Calculated properties

LiLa<sub>2</sub>CuO<sub>2</sub>S<sub>2</sub> (No. 115) by PBEsol+D3 => volume 16.1 A^3/atom
BaAl intermetallic (No. 139) by PBEsol => volume 32.3 A^3/atom